DFT results

TbNbRu$_{2}$ (P4/mmm) by r2SCAN (remark: 4f moments left out) -> total magnetic moment per atom 0.00 μB/atom
Sr$_{7}$Ag$_{8}$Mg(AsO$_{4}$)$_{8}$ (Cm) by HSE06 -> total magnetic moment per atom 0.00 μB/atom
Ca$_{2}$VO$_{4}$Cl (Pbcm) by r2SCAN -> total magnetic moment per atom 0.00 μB/atom
Sc$_{2}$IrAg (Fm-3m) by r2SCAN+rVV10 -> total magnetic moment per atom 0.00 μB/atom
Hf3Ni4As4 (Immm) by r2SCAN -> total magnetic moment per atom 0.00 μB/atom
Sc$_{3}$GeSe$_{2}$ (C2/m) by r2SCAN+rVV10 -> total magnetic moment per atom 0.00 μB/atom
Zr$_{4}$TaC$_{5}$ (I4/mmm) by r2SCAN -> total magnetic moment per atom 0.00 μB/atom
Mg$_{32}$SiC$_{15}$ (Im-3m) by r2SCANh -> total magnetic moment per atom 0.00 μB/atom
K$_{3}$Cr(O$_{2}$)$_{4}$ (I-42m) by r2SCAN+U (remark: the magnetic order is undecided) -> total magnetic moment per atom 0.08 μB/atom
NiHf$_{15}$O$_{32}$ (P1) by r2SCAN -> total magnetic moment per atom 0.00 μB/atom
Ba$_{4}$Hf$_{3}$S$_{10}$ (I4/mmm) by r2SCAN+rVV10 -> total magnetic moment per atom 0.00 μB/atom
ThOSe (P4/nmm) by r2SCAN+D4 -> total magnetic moment per atom 0.00 μB/atom
ThCoGe (Pnma) by r2SCAN -> total magnetic moment per atom 0.32 μB/atom
Hg4MnTe4Se (I-4) by PBEsol -> total magnetic moment per atom 0.00 μB/atom
BaAl$_{4}$S$_{7}$ (Pmn2$_{1}$) by r2SCAN -> total magnetic moment per atom 0.00 μB/atom
Hf$_{6}$CoGa$_{2}$ (P-62m) by r2SCAN (remark: the magnetic order is undecided) -> total magnetic moment per atom 0.04 μB/atom
Cs$_{6}$SI$_{4}$ (R-3c) by r2SCAN+rVV10 -> total magnetic moment per atom 0.00 μB/atom
Ni$_{27}$GeSi$_{26}$ (Pm-3m) by r2SCAN -> total magnetic moment per atom 0.00 μB/atom
Na3Fe4CrO9 (C2/c) by r2SCAN+rVV10 -> total magnetic moment per atom 0.00 μB/atom
ThSnPo (I4/mmm) by r2SCAN -> total magnetic moment per atom 0.00 μB/atom
ErPt5Si (P4/mmm) by r2SCAN (remark: 4f moments left out) -> total magnetic moment per atom 0.00 μB/atom
AgAl$_{3}$As$_{2}$Se$_{2}$ (P-4m2) by HSE06+D3 -> total magnetic moment per atom 0.00 μB/atom
Sc2CuGa3 (Pmm2) by r2SCAN+rVV10 -> total magnetic moment per atom 0.00 μB/atom
CeVN$_{2}$ (Pmmn) by r2SCAN (remark: the magnetic order is undecided) -> total magnetic moment per atom 0.00 μB/atom